Relaxed structures from a DFT study of the O vacancy at the threading edge (a-type) dislocation in ZnO (P63mc)

They can include metastable forms and reference structures, such as a clean host or a free molecule. Learned potentials proposed many of the starting structures, and made any amorphous part.

The defect in the dipole's cell (O339Zn340, charge +1, net moment 1 μB), relaxed in r2SCAN:
679
Lattice="27.3351 0 0 1.646 28.0585 -0.0001 0 0 10.4225" pbc="T T T"
Zn 21.311 14.061 0.008
Zn 18.245 14.207 0.003
Zn 24.38 14.204 0.002
Zn 19.779 16.905 0.022
Zn 22.838 16.896 0.022
Zn 15.568 20.368 0.002
Zn 27.039 20.364 0
Zn 21.291 22.654 -0.001
Zn 19.604 25.519 0.002
Zn 22.97 25.502 0.002
Zn 21.308 19.354 0.464
O 3.346 8.894 1.938
O 11.967 8.851 1.945
O 9.12 9.227 1.93
O 6.18 9.281 1.919
O 1.606 11.716 1.945
O 13.693 11.69 1.949
O 4.559 12.014 1.932
O 10.743 11.974 1.937
O 7.666 12.128 1.938
O 2.995 14.792 1.946
O 12.299 14.766 1.949
O 6.088 14.932 1.946
O 9.228 14.922 1.948
O 19.64 0.15 1.984
O 16.27 0.229 1.984
O 23.014 0.178 1.982
O 26.459 0.331 1.976
O 12.837 0.432 1.979
O 2.579 0.519 1.975
O 9.407 0.631 1.981
O 6.01 0.661 1.98
O 17.966 2.906 1.973
O 21.328 2.877 1.973
O 24.71 2.933 1.971
O 14.585 3.022 1.973
O 0.807 3.083 1.969
O 11.153 3.236 1.976
O 4.264 3.297 1.975
O 7.707 3.459 1.99
O 19.668 5.627 1.966
O 22.997 5.632 1.965
O 16.338 5.701 1.965
O 26.35 5.719 1.962
O 2.414 5.899 1.961
O 12.976 5.856 1.965
O 9.536 6.142 1.976
O 5.881 6.213 1.976
O 21.325 8.429 1.961
O 18.143 8.481 1.959
O 24.509 8.487 1.957
O 15.011 8.634 1.955
O 27.646 8.652 1.951
O 19.766 11.287 1.961
O 22.87 11.288 1.96
O 16.702 11.452 1.957
O 25.935 11.459 1.955
O 21.312 14.093 1.962
O 18.282 14.257 1.964
O 24.344 14.254 1.962
O 15.296 14.534 1.956
O 27.329 14.546 1.953
O 19.845 17.007 1.976
O 22.772 16.999 1.975
O 16.91 17.372 1.966
O 25.706 17.371 1.963
O 1.402 17.588 1.957
O 13.883 17.577 1.96
O 4.502 17.724 1.954
O 10.8 17.715 1.956
O 7.654 17.767 1.955
O 18.766 20.165 1.983
O 23.834 20.157 1.98
O 26.973 20.348 1.968
O 15.633 20.356 1.971
O 2.818 20.475 1.963
O 6.037 20.544 1.961
O 9.265 20.545 1.962
O 12.471 20.478 1.965
O 21.292 22.59 2.03
O 17.771 22.911 1.995
O 24.816 22.888 1.993
O 14.354 23.127 1.98
O 28.253 23.094 1.977
O 4.301 23.227 1.97
O 10.995 23.246 1.972
O 7.652 23.279 1.969
O 19.609 25.478 2.001
O 22.966 25.459 2.001
O 26.424 25.645 1.985
O 16.163 25.701 1.987
O 2.54 25.832 1.976
O 12.737 25.9 1.98
O 5.959 25.965 1.975
O 9.347 25.988 1.976
Zn 19.64 2.039 2.593
Zn 16.249 2.123 2.591
Zn 23.031 2.069 2.591
Zn 26.462 2.218 2.589
Zn 12.82 2.324 2.59
Zn 2.582 2.407 2.588
Zn 9.383 2.529 2.59
Zn 6.018 2.557 2.59
Zn 17.985 4.783 2.591
Zn 21.334 4.753 2.591
Zn 24.693 4.811 2.588
Zn 14.623 4.9 2.587
Zn 0.753 4.959 2.585
Zn 11.203 5.114 2.588
Zn 4.204 5.173 2.589
Zn 7.701 5.366 2.592
Zn 19.719 7.49 2.596
Zn 22.934 7.496 2.595
Zn 16.528 7.558 2.594
Zn 26.13 7.575 2.591
Zn 1.919 7.716 2.585
Zn 13.409 7.686 2.588
Zn 4.922 7.916 2.581
Zn 10.389 7.871 2.586
Zn 18.178 10.33 2.601
Zn 21.318 10.278 2.603
Zn 24.46 10.336 2.6
Zn 15.108 10.487 2.592
Zn 27.535 10.504 2.589
Zn 3.201 10.742 2.575
Zn 12.104 10.703 2.579
Zn 6.142 11.105 2.589
Zn 9.159 11.06 2.593
Zn 19.742 13.12 2.611
Zn 22.883 13.12 2.61
Zn 16.682 13.296 2.596
Zn 25.95 13.303 2.594
Zn 13.701 13.546 2.584
Zn 1.596 13.57 2.581
Zn 10.709 13.815 2.589
Zn 4.589 13.853 2.587
Zn 7.654 13.963 2.595
Zn 21.307 15.888 2.645
Zn 18.227 16.081 2.62
Zn 24.393 16.077 2.618
Zn 15.3 16.39 2.592
Zn 27.322 16.401 2.59
Zn 3.004 16.641 2.591
Zn 12.287 16.616 2.593
Zn 6.092 16.78 2.593
Zn 9.21 16.769 2.594
Zn 19.964 18.812 2.62
Zn 22.64 18.803 2.618
Zn 17.079 19.225 2.594
Zn 25.525 19.222 2.591
Zn 1.278 19.444 2.591
Zn 14.001 19.433 2.594
Zn 4.449 19.582 2.59
Zn 7.651 19.626 2.591
Zn 10.846 19.573 2.592
Zn 19.425 21.964 2.626
Zn 23.158 21.952 2.626
Zn 15.999 22.2 2.597
Zn 26.595 22.19 2.595
Zn 2.645 22.337 2.588
Zn 12.641 22.339 2.591
Zn 5.99 22.41 2.588
Zn 9.314 22.411 2.59
Zn 21.284 24.562 2.593
Zn 17.826 24.803 2.601
Zn 24.747 24.777 2.6
Zn 14.397 25.007 2.596
Zn 28.199 24.972 2.594
Zn 4.283 25.104 2.591
Zn 11.018 25.121 2.594
Zn 7.658 25.153 2.592
Zn 19.585 27.39 2.597
Zn 22.977 27.369 2.597
Zn 26.421 27.536 2.594
Zn 16.15 27.595 2.594
Zn 2.543 27.717 2.591
Zn 12.721 27.79 2.592
Zn 5.972 27.851 2.59
Zn 9.346 27.872 2.593
Zn 7.632 8.388 2.764
O 1.91 7.719 4.547
O 4.902 7.913 4.535
O 10.395 7.868 4.544
O 3.207 10.742 4.542
O 12.095 10.699 4.548
O 9.135 11.002 4.543
O 6.161 11.056 4.536
O 4.605 13.831 4.546
O 7.654 13.937 4.549
O 19.877 18.834 4.535
O 22.732 18.822 4.532
O 16.249 2.142 4.581
O 19.64 2.058 4.582
O 23.031 2.092 4.579
O 26.459 2.241 4.577
O 12.822 2.34 4.581
O 2.581 2.427 4.579
O 9.388 2.529 4.586
O 6.015 2.558 4.585
O 17.988 4.799 4.572
O 21.333 4.771 4.572
O 24.69 4.832 4.57
O 14.627 4.917 4.571
O 0.749 4.978 4.568
O 11.203 5.128 4.577
O 4.208 5.191 4.576
O 7.709 5.327 4.594
O 19.72 7.503 4.564
O 22.931 7.509 4.563
O 16.533 7.566 4.56
O 26.123 7.585 4.557
O 13.414 7.687 4.552
O 7.617 8.065 4.598
O 18.179 10.338 4.564
O 21.317 10.29 4.567
O 24.458 10.344 4.563
O 15.104 10.482 4.557
O 27.537 10.5 4.554
O 19.747 13.137 4.571
O 22.878 13.138 4.57
O 16.676 13.293 4.561
O 25.955 13.3 4.558
O 13.689 13.534 4.555
O 1.608 13.56 4.551
O 10.691 13.79 4.551
O 21.306 15.941 4.593
O 18.234 16.088 4.576
O 24.387 16.084 4.573
O 15.293 16.376 4.563
O 27.33 16.388 4.559
O 3.015 16.626 4.558
O 12.276 16.599 4.561
O 6.096 16.766 4.557
O 9.205 16.755 4.558
O 17.04 19.212 4.563
O 25.568 19.209 4.558
O 1.297 19.429 4.566
O 13.984 19.417 4.569
O 4.455 19.574 4.564
O 7.651 19.62 4.565
O 10.84 19.564 4.566
O 19.449 21.914 4.64
O 23.128 21.898 4.641
O 16.011 22.191 4.599
O 26.581 22.184 4.597
O 2.638 22.341 4.58
O 12.647 22.34 4.582
O 5.987 22.416 4.575
O 9.316 22.415 4.576
O 21.283 24.581 4.601
O 17.835 24.807 4.599
O 24.735 24.782 4.598
O 14.405 25.016 4.589
O 28.19 24.987 4.586
O 4.278 25.118 4.58
O 11.021 25.131 4.582
O 7.657 25.165 4.579
O 19.583 27.408 4.593
O 22.979 27.389 4.593
O 16.152 27.61 4.588
O 26.418 27.555 4.586
O 2.539 27.738 4.581
O 12.725 27.8 4.585
O 5.969 27.864 4.581
O 9.347 27.883 4.583
Zn 9.498 6.166 5.146
Zn 5.938 6.264 5.135
Zn 19.639 0.183 5.206
Zn 23.019 0.213 5.2
Zn 16.263 0.262 5.2
Zn 26.462 0.364 5.197
Zn 2.582 0.547 5.194
Zn 12.832 0.458 5.197
Zn 9.405 0.643 5.195
Zn 6.009 0.674 5.194
Zn 17.964 2.929 5.195
Zn 21.33 2.901 5.196
Zn 14.58 3.045 5.19
Zn 24.714 2.96 5.191
Zn 0.812 3.109 5.187
Zn 4.27 3.324 5.184
Zn 11.147 3.257 5.186
Zn 7.706 3.443 5.188
Zn 19.667 5.636 5.19
Zn 23 5.643 5.188
Zn 16.331 5.708 5.184
Zn 26.358 5.728 5.178
Zn 2.437 5.907 5.159
Zn 12.959 5.862 5.167
Zn 21.324 8.426 5.199
Zn 18.142 8.475 5.197
Zn 24.51 8.482 5.195
Zn 15.009 8.622 5.19
Zn 27.645 8.64 5.187
Zn 11.972 8.84 5.184
Zn 3.333 8.887 5.18
Zn 6.184 9.239 5.189
Zn 9.095 9.175 5.199
Zn 19.761 11.279 5.21
Zn 22.873 11.28 5.21
Zn 16.688 11.435 5.2
Zn 25.948 11.442 5.198
Zn 1.616 11.7 5.186
Zn 13.68 11.672 5.189
Zn 10.724 11.945 5.187
Zn 4.573 11.991 5.184
Zn 7.665 12.107 5.195
Zn 21.312 14.087 5.232
Zn 18.258 14.23 5.214
Zn 24.369 14.227 5.212
Zn 15.269 14.513 5.196
Zn 27.356 14.525 5.193
Zn 12.277 14.744 5.194
Zn 3.015 14.773 5.192
Zn 6.095 14.92 5.195
Zn 9.219 14.908 5.197
Zn 19.803 16.994 5.246
Zn 22.816 16.984 5.244
Zn 16.861 17.358 5.21
Zn 25.755 17.358 5.207
Zn 1.428 17.573 5.202
Zn 13.857 17.56 5.205
Zn 4.514 17.718 5.2
Zn 10.787 17.708 5.203
Zn 7.654 17.764 5.201
Zn 18.593 20.185 5.238
Zn 24.014 20.176 5.236
Zn 15.574 20.359 5.214
Zn 27.033 20.354 5.212
Zn 2.838 20.481 5.204
Zn 12.45 20.481 5.206
Zn 6.042 20.551 5.201
Zn 9.26 20.551 5.202
Zn 24.824 22.929 5.247
Zn 17.76 22.95 5.245
Zn 14.349 23.147 5.214
Zn 28.257 23.12 5.213
Zn 4.302 23.247 5.202
Zn 7.652 23.294 5.2
Zn 10.994 23.261 5.204
Zn 19.604 25.523 5.213
Zn 22.969 25.505 5.213
Zn 16.159 25.731 5.209
Zn 26.426 25.679 5.209
Zn 2.543 25.861 5.201
Zn 12.734 25.921 5.202
Zn 5.96 25.985 5.198
Zn 9.346 26.006 5.199
Zn 21.288 22.705 5.252
Zn 21.309 19.647 5.49
O 3.347 8.892 7.149
O 9.119 9.226 7.141
O 6.181 9.279 7.13
O 4.56 12.012 7.142
O 10.741 11.971 7.148
O 7.666 12.126 7.149
O 16.264 0.242 7.193
O 19.64 0.163 7.195
O 23.019 0.191 7.192
O 26.458 0.332 7.187
O 12.837 0.434 7.191
O 2.579 0.519 7.186
O 9.408 0.631 7.192
O 6.01 0.661 7.191
O 17.965 2.912 7.184
O 21.33 2.883 7.184
O 24.713 2.938 7.181
O 14.582 3.026 7.184
O 0.807 3.084 7.18
O 11.152 3.237 7.187
O 4.264 3.297 7.186
O 7.707 3.459 7.201
O 19.668 5.63 7.177
O 22.998 5.636 7.176
O 16.337 5.704 7.176
O 26.35 5.722 7.173
O 2.415 5.898 7.171
O 12.975 5.857 7.176
O 9.535 6.142 7.187
O 5.881 6.212 7.187
O 21.325 8.433 7.172
O 18.144 8.485 7.17
O 24.508 8.49 7.169
O 15.011 8.635 7.165
O 27.646 8.652 7.162
O 11.966 8.849 7.156
O 19.768 11.298 7.173
O 22.868 11.298 7.172
O 16.701 11.452 7.167
O 25.936 11.458 7.165
O 1.609 11.711 7.156
O 13.69 11.686 7.16
O 21.312 14.124 7.183
O 18.279 14.258 7.173
O 24.349 14.253 7.17
O 15.288 14.526 7.167
O 27.338 14.536 7.163
O 2.999 14.788 7.156
O 12.296 14.762 7.16
O 6.09 14.93 7.157
O 9.226 14.92 7.158
O 22.793 17.045 7.19
O 19.826 17.058 7.193
O 16.875 17.361 7.178
O 25.743 17.357 7.174
O 1.419 17.583 7.167
O 13.868 17.572 7.171
O 4.509 17.724 7.164
O 10.793 17.715 7.167
O 7.654 17.767 7.165
O 18.584 20.169 7.193
O 24.027 20.157 7.19
O 15.568 20.362 7.179
O 27.041 20.354 7.175
O 2.843 20.48 7.17
O 6.043 20.547 7.17
O 9.258 20.548 7.171
O 12.446 20.482 7.173
O 21.287 22.727 7.243
O 17.787 22.916 7.224
O 24.795 22.89 7.224
O 14.357 23.129 7.196
O 28.248 23.096 7.193
O 4.3 23.23 7.183
O 10.996 23.248 7.185
O 7.652 23.281 7.181
O 19.604 25.513 7.209
O 22.97 25.494 7.208
O 26.417 25.646 7.197
O 16.168 25.703 7.199
O 2.538 25.832 7.188
O 12.739 25.901 7.191
O 5.958 25.966 7.186
O 9.347 25.989 7.187
O 21.313 19.986 7.3
Zn 19.64 2.05 7.805
Zn 16.247 2.131 7.803
Zn 23.034 2.078 7.803
Zn 26.462 2.218 7.8
Zn 12.82 2.325 7.801
Zn 2.582 2.408 7.799
Zn 9.383 2.529 7.801
Zn 6.018 2.557 7.801
Zn 17.985 4.787 7.802
Zn 21.334 4.758 7.802
Zn 24.694 4.815 7.8
Zn 14.622 4.904 7.799
Zn 0.753 4.959 7.796
Zn 11.202 5.114 7.8
Zn 4.204 5.172 7.8
Zn 7.701 5.366 7.803
Zn 19.719 7.494 7.807
Zn 22.934 7.499 7.806
Zn 16.53 7.561 7.805
Zn 26.13 7.577 7.802
Zn 1.919 7.716 7.796
Zn 13.409 7.687 7.799
Zn 4.923 7.914 7.793
Zn 10.388 7.87 7.797
Zn 18.181 10.336 7.81
Zn 21.318 10.284 7.812
Zn 24.458 10.341 7.808
Zn 15.109 10.487 7.802
Zn 27.535 10.503 7.8
Zn 3.203 10.739 7.787
Zn 12.102 10.701 7.791
Zn 6.143 11.103 7.8
Zn 9.158 11.058 7.805
Zn 19.747 13.134 7.819
Zn 22.879 13.135 7.818
Zn 16.682 13.297 7.807
Zn 25.95 13.302 7.804
Zn 13.695 13.539 7.796
Zn 1.602 13.563 7.793
Zn 4.592 13.849 7.799
Zn 10.706 13.812 7.801
Zn 7.654 13.96 7.806
Zn 21.306 15.946 7.825
Zn 18.227 16.092 7.808
Zn 24.394 16.085 7.806
Zn 15.279 16.377 7.809
Zn 27.345 16.387 7.806
Zn 3.016 16.635 7.802
Zn 12.275 16.61 7.804
Zn 6.096 16.777 7.805
Zn 9.206 16.767 7.806
Zn 16.991 19.209 7.828
Zn 25.619 19.203 7.826
Zn 1.32 19.438 7.807
Zn 13.961 19.427 7.809
Zn 4.463 19.581 7.803
Zn 7.651 19.625 7.803
Zn 10.831 19.571 7.805
Zn 19.493 21.88 7.784
Zn 23.078 21.853 7.78
Zn 16.015 22.19 7.797
Zn 26.575 22.179 7.793
Zn 2.641 22.338 7.797
Zn 12.644 22.34 7.8
Zn 5.989 22.412 7.799
Zn 9.315 22.413 7.8
Zn 21.283 24.621 7.831
Zn 17.838 24.801 7.813
Zn 24.732 24.772 7.813
Zn 14.402 25.008 7.807
Zn 28.193 24.973 7.805
Zn 4.281 25.106 7.801
Zn 11.019 25.123 7.805
Zn 7.658 25.155 7.803
Zn 19.58 27.411 7.81
Zn 22.981 27.391 7.81
Zn 26.42 27.536 7.805
Zn 16.15 27.597 7.805
Zn 2.542 27.718 7.801
Zn 12.722 27.79 7.803
Zn 5.972 27.851 7.801
Zn 9.346 27.873 7.804
Zn 22.761 18.844 7.901
Zn 19.855 18.861 7.904
Zn 7.632 8.385 7.975
O 4.902 7.913 9.747
O 6.162 11.056 9.747
O 16.249 2.141 9.794
O 19.64 2.058 9.794
O 23.031 2.091 9.792
O 26.46 2.242 9.788
O 12.821 2.341 9.793
O 2.582 2.428 9.79
O 9.387 2.53 9.797
O 6.015 2.558 9.796
O 17.988 4.798 9.783
O 21.333 4.77 9.783
O 24.69 4.831 9.781
O 14.626 4.916 9.783
O 0.75 4.978 9.779
O 11.202 5.128 9.788
O 4.208 5.191 9.787
O 7.709 5.327 9.805
O 19.719 7.5 9.775
O 22.931 7.507 9.774
O 16.532 7.563 9.771
O 26.124 7.582 9.767
O 1.911 7.717 9.758
O 13.412 7.686 9.763
O 10.395 7.868 9.755
O 7.618 8.064 9.81
O 18.174 10.331 9.774
O 21.317 10.284 9.776
O 24.461 10.338 9.772
O 15.098 10.477 9.768
O 27.542 10.496 9.765
O 3.208 10.742 9.754
O 12.094 10.698 9.76
O 9.135 11.002 9.755
O 19.737 13.124 9.78
O 22.885 13.125 9.779
O 16.663 13.281 9.772
O 25.967 13.288 9.769
O 13.684 13.534 9.768
O 1.611 13.56 9.764
O 4.606 13.831 9.758
O 10.69 13.79 9.762
O 7.654 13.937 9.76
O 21.306 15.91 9.783
O 18.2 16.056 9.77
O 24.419 16.052 9.767
O 15.286 16.377 9.78
O 27.336 16.389 9.777
O 3.018 16.626 9.769
O 12.273 16.6 9.772
O 6.097 16.766 9.768
O 9.204 16.755 9.77
O 19.846 18.777 9.85
O 22.764 18.765 9.846
O 17.041 19.219 9.806
O 25.567 19.217 9.804
O 1.299 19.431 9.785
O 13.982 19.419 9.787
O 4.456 19.575 9.778
O 7.651 19.62 9.778
O 10.839 19.564 9.78
O 19.443 21.918 9.826
O 23.135 21.902 9.824
O 16.007 22.193 9.805
O 26.586 22.186 9.802
O 2.64 22.341 9.79
O 12.645 22.34 9.792
O 5.988 22.416 9.786
O 9.315 22.415 9.787
O 21.283 24.57 9.848
O 17.833 24.815 9.815
O 24.738 24.792 9.814
O 14.403 25.019 9.8
O 28.192 24.991 9.798
O 4.279 25.12 9.791
O 11.021 25.132 9.793
O 7.657 25.166 9.79
O 19.583 27.407 9.809
O 22.978 27.388 9.808
O 16.151 27.612 9.799
O 26.419 27.558 9.797
O 2.54 27.74 9.792
O 12.724 27.801 9.796
O 5.969 27.865 9.792
O 9.346 27.883 9.794
Zn 5.938 6.264 10.347
Zn 19.639 0.183 10.416
Zn 23.02 0.213 10.412
Zn 16.263 0.261 10.413
Zn 26.463 0.365 10.407
Zn 2.583 0.548 10.406
Zn 12.831 0.459 10.408
Zn 9.405 0.644 10.407
Zn 6.009 0.674 10.406
Zn 17.963 2.929 10.407
Zn 21.33 2.9 10.408
Zn 14.579 3.044 10.402
Zn 24.714 2.959 10.403
Zn 0.812 3.109 10.398
Zn 4.271 3.324 10.396
Zn 11.146 3.257 10.398
Zn 7.705 3.444 10.4
Zn 19.667 5.635 10.402
Zn 23 5.641 10.4
Zn 16.331 5.706 10.395
Zn 26.359 5.726 10.389
Zn 2.438 5.906 10.37
Zn 12.958 5.861 10.379
Zn 9.497 6.166 10.357
Zn 21.324 8.422 10.41
Zn 18.141 8.47 10.408
Zn 24.511 8.477 10.406
Zn 15.008 8.618 10.402
Zn 27.646 8.636 10.399
Zn 11.971 8.84 10.396
Zn 3.334 8.887 10.392
Zn 6.184 9.239 10.401
Zn 9.095 9.175 10.41
Zn 19.758 11.268 10.421
Zn 22.875 11.269 10.42
Zn 16.683 11.425 10.412
Zn 25.952 11.432 10.41
Zn 1.617 11.7 10.397
Zn 13.679 11.672 10.4
Zn 10.723 11.945 10.399
Zn 4.574 11.991 10.396
Zn 7.665 12.107 10.407
Zn 15.266 14.512 10.406
Zn 27.358 14.525 10.404
Zn 12.275 14.745 10.407
Zn 3.018 14.773 10.404
Zn 6.096 14.92 10.408
Zn 9.218 14.909 10.409
Zn 16.862 17.355 10.418
Zn 25.754 17.354 10.416
Zn 1.433 17.574 10.415
Zn 13.852 17.561 10.417
Zn 4.516 17.718 10.413
Zn 10.785 17.708 10.415
Zn 7.653 17.764 10.413
Zn 18.613 20.208 10.418
Zn 23.991 20.2 10.414
Zn 2.842 20.485 10.418
Zn 12.447 20.484 10.42
Zn 6.043 20.552 10.415
Zn 9.258 20.552 10.416
Zn 17.766 22.948 10.418
Zn 24.818 22.926 10.415
Zn 14.348 23.15 10.417
Zn 28.258 23.122 10.415
Zn 4.303 23.248 10.412
Zn 7.652 23.295 10.411
Zn 10.993 23.262 10.413
Zn 16.156 25.733 10.417
Zn 26.429 25.681 10.417
Zn 2.544 25.863 10.412
Zn 12.732 25.922 10.413
Zn 5.96 25.986 10.409
Zn 9.345 26.007 10.41
